Simulation summary

r2SCAN ΔSCF predicts that Al on Ge's site next to Y on Ge's site in α-quartz GeO2 [P3121] (charge 0, atom: Al with 4 O at 1.70 to 1.87 Å, part of the defect) (remark: such values missed their lab check, which had only other elements) has a ΔEB(Al 2p) relative to Al_Ge (q = -1) of 1.60 eV, an initial-state term of ΔEB(Al 2p) (reference: Al on the Ge site, defect charge -1) of 1.66 eV and a core-hole screening contribution to the Al 2p binding-energy shift with respect to substitutional Al_Ge with charge -1 of -0.06 eV.
r2SCAN ΔSCF on HSE06 geometries gives an Al atom (bonded to 4 O at 1.75 to 1.77 Å; 2.2 Å from the defect's centre; 3.2 Å into the amorphous Al2O3 from the interface) at an O vacancy (charge +2; 1.1 Å into the amorphous Al2O3 from the interface) in a stack of all-amorphous ZrO2-on-Al2O3 stack (remark: atoms' shifts narrowly missed their lab check; one small model of the interface; the frozen core made Al's shifts 12% off in test molecules) an Al 2p core-level shift relative to the same atom in the defect-free structure of 0.87 eV.
HSE06 ΔSCF predicts that an Al atom (bonded to 4 N at 1.85 to 2.13 Å; 2.0 Å from the defect's centre; 3.3 Å into the Al0.25Ga0.75N from the interface at the Ga face (0001) of GaN) at interstitial H (charge +1; 5.3 Å into the Al0.25Ga0.75N from the interface at the Ga face (0001) of GaN) in a stack of pseudomorphic Al0.25Ga0.75N on GaN(0001) (remark: atoms' shifts narrowly missed their lab check; one small model of the interface; the alloy is an ordered stand-in; the frozen core made Al's shifts 12% off in test molecules) has an Al 2p core-level shift relative to the same atom in the defect-free structure of 0.98 eV.
HSE06 ΔSCF on r2SCAN geometries gives Sc_Al in rhombohedral perovskite lanthanum aluminate (charge 0, atom: Al with 6 O at 1.84 to 1.92 Å, 3.8 Å from the defect) (remark: such values missed their lab check, which had only other elements) an Al 2p core-electron binding energy shift (ΔCEBE) relative to the pristine lattice of -0.15 eV.
PBEsol ΔSCF on HSE06 geometries predicts that an Al atom (bonded to 4 O at 1.73 to 1.85 Å; 1.9 Å from the defect's centre; 0.9 Å into the amorphous Al2O3 from the interface) at an O vacancy (charge +2; 0.1 Å into the amorphous Al2O3 from the interface) in a stack of Al2O3 (amorphous) on In2O3(001) (bixbyite) (remark: atoms' shifts narrowly missed their lab check; one small model of the interface; includes a wider rearrangement of the stack; the frozen core made Al's shifts 12% off in test molecules) has an Al 2p core-level shift relative to the same atom in the defect-free structure of 0.75 eV, a ΔEB^initial(Al 2p) vs. the same atom without the defect of 0.79 eV and a ΔEB^final(Al 2p), screening term only, vs. the same atom without the defect of -0.04 eV.
PBEsol ΔSCF on r2SCAN geometries predicts that Si_Hf–Al_Hf in HZO [Pc, #7] (polar orthorhombic phase, Hf and Zr in alternate (001) planes, charge -1, atom: Al with 6 O at 1.88 to 2.01 Å, part of the defect) (remark: such values missed their lab check, which had only other elements) has a ΔEB(Al 2p) relative to Al_Hf (q = -1) of -0.16 eV.
HSE06 ΔSCF predicts that an Al atom (bonded to 4 O at 1.69 to 1.82 Å; 3.3 Å from the defect's centre; 2.7 Å into the amorphous Al2O3 from the interface) at a Si dangling bond (backed by two Si and one O) with P in place of the Si (charge 0; 0.5 Å into the Si from the interface) in a stack of Al2O3 on Si(001) (remark: atoms' shifts narrowly missed their lab check; one small model of the interface; the frozen core made Al's shifts 12% off in test molecules) has an Al 2p core-level shift relative to the same atom in the defect-free structure of -0.07 eV.
PBEsol ΔSCF on HSE06 geometries predicts that an Al atom (bonded to 4 O at 1.77 to 1.90 Å and 1 F at 1.96 Å; bonded to the added F; 1.8 Å into the amorphous Al2O3 from the interface at the Ga face (0001) of Al0.25Ga0.75N) at a Ga dangling bond (backed by three N) with added F (charge 0; 0.2 Å into the Al0.25Ga0.75N from the interface at the Ga face (0001) of Al0.25Ga0.75N) in a stack of Al2O3 on Al0.25Ga0.75N(0001) (remark: atoms' shifts narrowly missed their lab check; one small model of the interface; the glass has partly ordered; the frozen core made Al's shifts 12% off in test molecules; includes this model's interface dipole) has an Al 2p CLS vs. the mean BE in the defect-free Al0.25Ga0.75N interior of 1.10 eV, an initial-state term of the Al 2p XPS chemical shift, measured from the mean peak position within the Al0.25Ga0.75N layer of the defect-free model of 0.43 eV and an Al 2p final-state shift vs. the average peak position in the interior of the pristine Al0.25Ga0.75N of 0.67 eV.